crystal, space group, method, Fermi-level density of states [per eV per atom]
intermetallic RuRh3In4, P4/mmm, r²SCAN, 0.27
intermetallic Sc5NiIr4, P4/mmm, r²SCAN, 0.31
intermetallic LaPd2Zn5, Immm, r²SCAN, 0.43
intermetallic MnPt2Zn8, Immm, r²SCAN, 0.27
Y2Ru2Si2B, C2/m, r²SCAN, 0.35
intermetallic Ni2AgAl3, P4/mmm, r²SCAN, 0.30
intermetallic Ir4CuAl5, P4/mmm, r²SCAN, 0.19
intermetallic HfIrPdGa, I-4m2, r²SCAN, 0.16
intermetallic Ca6MgIn3, P21/m, r²SCAN, 0.41
intermetallic CaScPd2, P4/mmm, r²SCAN, 0.53
titanium vanadium ruthenium boride TiV2Ru5B2, P4/mbm, r²SCAN, 0.24
yttrium manganese arsenide YMn6As4, P-6m2, r²SCAN, 0.39